Computed values

1. Heusler InNi₂Zr (1 1 0), 8.8 Å thick film: PET-MAD-S 1.6 (machine-learned potential) surface formation energy 1.64 J/m^2
2. GaAg₃Mg₄ (space group P4/mmm): HSE V/N 18.6 Å^3/atom